DFT results

Compound  Symmetry  Functional  Remark  E_f [eV per atom]
MgNi2Si2  Cmcm  HSE06  doubtful: it includes the strain energy of another functional's geometry  -0.4